At the HSE06 level, AuI2Cl in Cm shows a computed Eg^dir of 1.97 eV.